At the r2SCAN+rVV10 level, an AgCdGaTe3(103) slab in I-42d shows a surface energy of 0.42 J/m2.